{"formula": "Sc4NiRu2Sn", "sg": "R-3m", "xc": "r2SCAN meta-GGA", "scandium 3d density of states at the Fermi energy per eV per scandium atom": 0.30, "nickel 3d density of states at the Fermi energy per eV per nickel atom": 0.35, "ruthenium 4d density of states at the Fermi energy per eV per ruthenium atom": 0.40, "tin 5s density of states at the Fermi energy per eV per tin atom": 0.046, "tin 5p density of states at the Fermi energy per eV per tin atom": 0.22}
{"formula": "TlSr2AcS4", "sg": "P2/m", "xc": "HSE06 hybrid DFT", "calculated lowest direct bandgap [eV]": 2.25, "calculated E_gap with SO coupling [eV]": 1.54, "calculated direct band gap with SOC [eV]": 2.25}